DFT results

compound, functional, remark, "maximum possible log10 k∞ at 200 °C, k∞ in s⁻¹", "maximum possible log10 k∞ at 300 °C, k∞ in s⁻¹", "maximum possible log10 k∞ at 400 °C, k∞ in s⁻¹"
gas-phase reaction VCl2 → VCl + Cl, a collision-limit estimate on PBE0-D3(BJ), not checked against measurements, -33.6, -24.8, -18.6
the gas-phase reaction InMe2(OH) → InMe(OH) + Me, a collision-limit estimate on CCSD(T)//PBE0-D3(BJ), not checked against measurements, -10.5, -5.5, -2.0
the gas-phase reaction SiF3(OEt) → SiF3 + OEt, a collision-limit estimate on CCSD(T)//PBE0-D3(BJ), not checked against measurements, -39.3, -28.9, -21.7
gas-phase reaction [InH2(OH)]2 → 2 InH2(OH), a collision-limit estimate on r2SCAN-D4//PBE0-D3(BJ), not checked against measurements, -3.6, 0.2, 2.9
gas-phase reaction In(allyl) → In + allyl, a collision-limit estimate on r2SCAN-D4//PBE0-D3(BJ), not checked against measurements; spin-orbit coupling is treated only roughly, -3.4, -0.1, 2.3
gas-phase reaction SbH2(SMe) → SbH2 + SMe, a collision-limit estimate on CCSD(T)//PBE0-D3(BJ), not checked against measurements, -7.4, -3.1, 0.0
gas-phase reaction Zr(NMe2)2(OH)2 → Zr(NMe2)(OH)2 + NMe2, a collision-limit estimate on ωB97M(2)//PBE0-D3(BJ), not checked against measurements, -20.6, -13.8, -9.0
gas-phase reaction NF2Cl → NF2 + Cl, a collision-limit estimate on ωB97M(2)//PBE0-D3(BJ), not checked against measurements, 0.9, 3.7, 5.6
gas-phase reaction NbO(OEt)3 → NbO(OEt)2 + OEt, a collision-limit estimate on ωB97M(2)//PBE0-D3(BJ), not checked against measurements, -29.7, -21.1, -15.0
gas-phase reaction In(allyl)3 → In(allyl)2 + allyl, a collision-limit estimate on ωB97M(2)//PBE0-D3(BJ), not checked against measurements, -1.8, 1.9, 4.6
gas-phase reaction SnCl4(NMe3) → SnCl4 + NMe3, a collision-limit estimate on CCSD(T)//PBE0-D3(BJ), not checked against measurements, 10.0, 11.5, 12.5
gas-phase reaction [AlEtCl2]2 → 2 AlEtCl2, a collision-limit estimate on CCSD(T)//PBE0-D3(BJ), not checked against measurements, 5.8, 8.3, 10.0